DFT results

We ran r²SCAN+rVV10 on Ba2TeS [R-3m] (calculated at 300 K) and found that its lattice thermal conductivity is 3.5 W/(m K), its isotopically pure lattice thermal conductivity is 3.5 W/(m K), its lattice thermal conductivity in 100 nm grains is 2.5 W/(m K), its lattice thermal diffusivity is 3.2 mm²/s, its isochoric heat capacity is 1.08 MJ/(m³ K) and its heat capacity weighted anharmonic linewidth percent of frequency is 1.9.
When Zn2GeSiAs4 [I-42m] (calculated at 600 K) is calculated with DFT-r2SCAN, the lattice thermal conductivity (a) is 11 W/(m K), the lattice thermal conductivity (b) is 11 W/(m K) and the lattice thermal conductivity (c) is 8.4 W/(m K).
When Ge8Se7S [P-1] (calculated at 300 K) is calculated with r²SCAN+rVV10, the lattice thermal conductivity is 3.7 W/(m K), the isotopically pure lattice thermal conductivity is 3.9 W/(m K), the lattice thermal conductivity in 100 nm grains is 2.6 W/(m K), the lattice thermal diffusivity is 2.2 mm²/s, the isochoric heat capacity is 1.70 MJ/(m³ K) and the heat capacity weighted anharmonic linewidth percent of frequency is 0.90.
We ran DFT-r2SCAN on Zr5Ge4 [P41212] (calculated at 600 K) (remark: metallic, and in good metals electrons carry most of the heat; the lattice part leaves out scattering by electrons, so may be too high) and found that its lattice thermal conductivity (a) is 2.6 W/(m K), its lattice thermal conductivity (b) is 2.6 W/(m K) and its lattice thermal conductivity (c) is 2.2 W/(m K).